According to PBEsol+DMFT, Ta2NbCN2 (space group Cm) has a largest paramagnetic-state d-shell local moment at long times of 0.028 μB, a maximum instantaneous local moment of a d shell of 1.604 μB and a quasiparticle mass enhancement of 1.032.
At the DFT (PBEsol) level, VNbCN (space group P-6m2, hexagonal) shows a magnetic moment of 0.11 μ_B/atom.